First-principles data

According to r2SCAN+U+rVV10, Cl6 Co1 Cs1 Sb1 (space group P312) has a basal-plane hole effective mass of 10 m_0.

At the r2SCAN+U level, Co1 Mg14 Ni1 O16 (space group Pmmm) shows an a-axis hole mass m_h,a of 5.1 m_0 and a b-axis hole effective mass of 10 m_0.

According to r2SCAN+U, Br6 Cs1 Ga1 U1 (space group P-31c) has a basal-plane hole effective mass of 3.4 m_0 and a hole effective mass along the c axis of 39 m_0.

At the r2SCAN meta-GGA level, lithia (space group P42/mnm) shows a basal-plane hole effective mass of 5.0 m_0 and a hole effective mass along the c axis of 0.84 m_0.